Task: estimate the r²SCAN+rVV10 result for tetragonal BaAg₂AlTe₄ in I4̄2m.
Answer: interband ε2 (0.5 eV) 12, interband ε2 (0.75 eV) 8.6, interband ε2 (1 eV) 4.4, interband ε2 (1.25 eV) 3.0, interband ε2 (1.5 eV) 2.9 and interband ε2 (2 eV) 2.6

Q: What does r²SCAN give for tetragonal PdAuZn₅ in P4/mmm?
A: The interband ε2 (3 eV) is 6.8 and the interband ε2 (5 eV) is 4.3.

Q: What does r²SCAN give for Mg3Rh3In2 in Pmmm?
A: The interband ε2 (0.5 eV) is 71, the interband ε2 (0.75 eV) is 45, the interband ε2 (1 eV) is 28, the interband ε2 (1.25 eV) is 22, the interband ε2 (1.5 eV) is 18 and the interband ε2 (2 eV) is 13.

Task: estimate the r²SCAN result for orthorhombic Ba₃GaAlGe₂ in Imm2.
Answer: interband ε2 (3 eV) 13 and interband ε2 (5 eV) 6.1

Task: estimate the r²SCAN result for cubic HoH₂ in Fm3̄m.
Answer: interband ε2 (0.5 eV) 0.00, interband ε2 (0.75 eV) 0.00, interband ε2 (1 eV) 0.00, interband ε2 (1.25 eV) 0.00, interband ε2 (1.5 eV) 0.00 and interband ε2 (2 eV) 0.02

Q: What does r²SCAN give for Zr3CSb in Cmcm?
A: The interband ε2 (0.5 eV) is 43, the interband ε2 (0.75 eV) is 28, the interband ε2 (1 eV) is 27, the interband ε2 (1.25 eV) is 25, the interband ε2 (1.5 eV) is 25 and the interband ε2 (2 eV) is 15.

Q: What does r²SCAN give for Mg7Sn in P-6m2?
A: The interband ε2 (0.5 eV) is 134, the interband ε2 (0.75 eV) is 104, the interband ε2 (1 eV) is 77, the interband ε2 (1.25 eV) is 53, the interband ε2 (1.5 eV) is 40 and the interband ε2 (2 eV) is 16.

Task: estimate the r²SCAN result for orthorhombic Ba₂Ga₃Sn in Pmm2.
Answer: interband ε2 (0.5 eV) 12, interband ε2 (0.75 eV) 13, interband ε2 (1 eV) 12, interband ε2 (1.25 eV) 12, interband ε2 (1.5 eV) 22 and interband ε2 (2 eV) 16

Q: What does r²SCAN give for monoclinic Sr₂Au₂In₃ in C2/m?
A: The interband ε2 (3 eV) is 8.0 and the interband ε2 (5 eV) is 4.1.

Q: What does r²SCAN give for orthorhombic Mg₂CuGa in Cmcm?
A: The interband ε2 (0.5 eV) is 75, the interband ε2 (0.75 eV) is 49, the interband ε2 (1 eV) is 39, the interband ε2 (1.25 eV) is 46, the interband ε2 (1.5 eV) is 37 and the interband ε2 (2 eV) is 22.

Q: What does r²SCAN give for Hf3CuSi3 in C2/m?
A: The interband ε2 (3 eV) is 15 and the interband ε2 (5 eV) is 11.

Task: estimate the r²SCAN result for tetragonal Y₂Rh₃IrGa₄ in P4̄m2.
Answer: interband ε2 (3 eV) 10 and interband ε2 (5 eV) 6.4

Task: estimate the r²SCAN result for monoclinic Y₂Os₂Ge₂B in C2/m.
Answer: interband ε2 (0.5 eV) 21, interband ε2 (0.75 eV) 23, interband ε2 (1 eV) 15, interband ε2 (1.25 eV) 14, interband ε2 (1.5 eV) 15 and interband ε2 (2 eV) 12

Task: estimate the r²SCAN+rVV10 result for Ba4TeI4 in C2/m.
Answer: interband ε2 (0.5 eV) 8.1, interband ε2 (0.75 eV) 8.5, interband ε2 (1 eV) 7.5, interband ε2 (1.25 eV) 2.3, interband ε2 (1.5 eV) 1.2 and interband ε2 (2 eV) 0.55

Task: estimate the r²SCAN result for rhombohedral Ag₆Ga₂Al₃ in R3̄m.
Answer: interband ε2 (3 eV) 7.5 and interband ε2 (5 eV) 4.1

Task: estimate the r²SCAN result for hexagonal Sc₄AuSnN₂ in P6̄m2.
Answer: interband ε2 (0.5 eV) 48, interband ε2 (0.75 eV) 60, interband ε2 (1 eV) 38, interband ε2 (1.25 eV) 16, interband ε2 (1.5 eV) 15 and interband ε2 (2 eV) 11

Q: What does r²SCAN give for cubic ScRuRhGa in F4̄3m?
A: The interband ε2 (0.5 eV) is 43, the interband ε2 (0.75 eV) is 24, the interband ε2 (1 eV) is 19, the interband ε2 (1.25 eV) is 11, the interband ε2 (1.5 eV) is 16 and the interband ε2 (2 eV) is 17.

Q: What does r²SCAN give for cubic LaAg₄Sn in F4̄3m?
A: The interband ε2 (3 eV) is 10 and the interband ε2 (5 eV) is 4.3.

Q: What does r²SCAN give for tetragonal ScCuAg in P4/mmm?
A: The interband ε2 (3 eV) is 9.4 and the interband ε2 (5 eV) is 8.0.

Q: What does r²SCAN+rVV10 give for monoclinic Pt₂SnBi₃ in Pm?
A: The interband ε2 (3 eV) is 17 and the interband ε2 (5 eV) is 6.8.

Q: What does r²SCAN give for cubic MgHfNiCu in F4̄3m?
A: The interband ε2 (3 eV) is 14 and the interband ε2 (5 eV) is 8.5.

Q: What does r²SCAN give for La2MgCu4Ga3 in P-4m2?
A: The interband ε2 (3 eV) is 8.0 and the interband ε2 (5 eV) is 7.7.

Q: What does r²SCAN give for ZrMoSb4 in Cm?
A: The interband ε2 (0.5 eV) is 26, the interband ε2 (0.75 eV) is 20, the interband ε2 (1 eV) is 17, the interband ε2 (1.25 eV) is 20, the interband ε2 (1.5 eV) is 22 and the interband ε2 (2 eV) is 23.

Q: What does r²SCAN give for hexagonal Zr₆PdAs₂ in P6̄2m?
A: The interband ε2 (0.5 eV) is 57, the interband ε2 (0.75 eV) is 37, the interband ε2 (1 eV) is 32, the interband ε2 (1.25 eV) is 35, the interband ε2 (1.5 eV) is 33 and the interband ε2 (2 eV) is 22.

Q: What does r²SCAN give for cubic ScHfRhIr in F4̄3m?
A: The interband ε2 (0.5 eV) is 58, the interband ε2 (0.75 eV) is 50, the interband ε2 (1 eV) is 17, the interband ε2 (1.25 eV) is 15, the interband ε2 (1.5 eV) is 14 and the interband ε2 (2 eV) is 8.4.

Task: estimate the r²SCAN result for monoclinic Y₂Co₂AlSn₃ in Cm.
Answer: interband ε2 (3 eV) 13 and interband ε2 (5 eV) 12

Task: estimate the r²SCAN result for hexagonal Rh₂Al₅ in P6₃/mmc.
Answer: interband ε2 (3 eV) 18 and interband ε2 (5 eV) 10

Q: What does r²SCAN give for orthorhombic NiGa₂Al₆ in Immm?
A: The interband ε2 (3 eV) is 26 and the interband ε2 (5 eV) is 5.4.

Task: estimate the r²SCAN result for orthorhombic SrIrIn₄ in Cmcm.
Answer: interband ε2 (3 eV) 11 and interband ε2 (5 eV) 5.4

Q: What does r²SCAN give for tetragonal Hf₂In in I4/mmm?
A: The interband ε2 (3 eV) is 18 and the interband ε2 (5 eV) is 13.

Q: What does r²SCAN give for monoclinic Mg₂Au₃Zn₄ in C2/m?
A: The interband ε2 (3 eV) is 10 and the interband ε2 (5 eV) is 3.3.

Q: What does r²SCAN give for trigonal LaYCu₂Ge₂ in P3̄m1?
A: The interband ε2 (0.5 eV) is 12, the interband ε2 (0.75 eV) is 17, the interband ε2 (1 eV) is 30, the interband ε2 (1.25 eV) is 29, the interband ε2 (1.5 eV) is 26 and the interband ε2 (2 eV) is 15.